Computed values

## rhombohedral In2Ti4N5 (R-3m)
r2SCAN meta-GGA results
formation enthalpy: -1.4 eV per atom

## orthorhombic AgSi3As5 (C2221)
r2SCAN+rVV10 results
formation enthalpy: 0.0 eV per atom

## rhombohedral Li2TlBi (R-3m)
r2SCAN+rVV10 results
formation enthalpy: -0.4 eV per atom

## monoclinic Sr3WTe5 (Pm)
r2SCAN meta-GGA results
formation enthalpy: -1.4 eV per atom

## hexagonal Mg3BeFe8O16 (P63mc)
r2SCAN meta-GGA results
formation enthalpy: -2.0 eV per atom

## monoclinic Al3Sn2F17 (C2/c)
r2SCAN meta-GGA results
formation enthalpy: -3.3 eV per atom

## triclinic BaSr5As3 (P-1)
r2SCAN meta-GGA results
formation enthalpy: -1.1 eV per atom

## orthorhombic ZrPdB (Cmcm)
r2SCAN meta-GGA results
formation enthalpy: -0.8 eV per atom

## FeScO3 (P63cm)
r2SCAN+U results
formation enthalpy: -2.8 eV per atom

## tetragonal Ti2C (P42/mnm)
r2SCAN meta-GGA results
formation enthalpy: -0.7 eV per atom

## trigonal Fe2O3 (P-31c)
r2SCAN+U results
formation enthalpy: -1.6 eV per atom
measured: Fe2O3 (R-3c): formation enthalpy = -824.2 kJ/mol

## monoclinic AuInHfO5 (C2/c)
r2SCAN meta-GGA results
formation enthalpy: -2.0 eV per atom

## triclinic VNiC (P-1)
r2SCAN meta-GGA results
formation enthalpy: -0.3 eV per atom

## tetragonal BaMn4F12 (P4/mmm)
r2SCAN meta-GGA results
formation enthalpy: -3.1 eV per atom

## delafossite EuCuO2
r2SCAN meta-GGA results
formation enthalpy: -2.2 eV per atom

## ScAsO4 (I41/a)
r2SCAN meta-GGA results
formation enthalpy: -2.5 eV per atom

## monoclinic FeCo5Al6As2 (Cm)
r2SCAN meta-GGA results
formation enthalpy: -0.3 eV per atom

## hexagonal MgW2CoP4 (P-6m2)
r2SCAN+rVV10 results
formation enthalpy: -0.5 eV per atom

## triclinic In5BiSe (P-1)
r2SCAN meta-GGA results
formation enthalpy: -0.2 eV per atom

## tetragonal Fe3S2I5 (I-4)
r2SCAN+U+rVV10 results
formation enthalpy: -0.2 eV per atom

## monoclinic Sr3LaWN5 (P21/c)
r2SCAN meta-GGA results
formation enthalpy: -1.2 eV per atom

## monoclinic Fe23O33 (C2/m)
r2SCAN+U results
formation enthalpy: -1.6 eV per atom

## monoclinic YNi4PSe4 (C2/m)
r2SCAN+rVV10 results
formation enthalpy: -0.6 eV per atom

## tetragonal RbAgFeF6 (P-421m)
r2SCAN+U results
formation enthalpy: -2.3 eV per atom

## monoclinic ordered CuTe0.2S0.8 (Pc)
r2SCAN meta-GGA results
formation enthalpy: -0.2 eV per atom

## triclinic K3Mn5Al2Ti2O18 (P1)
r2SCAN+rVV10 results
formation enthalpy: -2.5 eV per atom

## tetragonal BaAg4O3 (P4/mmm)
r2SCAN meta-GGA results
formation enthalpy: -0.8 eV per atom

## TeSO (P1)
r2SCAN+rVV10 results
formation enthalpy: -0.5 eV per atom

## monoclinic AlRhZrO5 (Cc)
r2SCAN meta-GGA results
formation enthalpy: -2.6 eV per atom

## IrO2 (P42/mnm)
DFT (PBEsol) results
formation enthalpy: -0.9 eV per atom
measured: formation enthalpy = -240.16 kJ/mol, or -0.8297 eV/atom (298 K)

## Ni3AuS4 (R-3m)
r2SCAN meta-GGA results
formation enthalpy: -0.4 eV per atom

## tetragonal CaZrAs (P4/nmm)
r2SCAN meta-GGA results
formation enthalpy: -1.1 eV per atom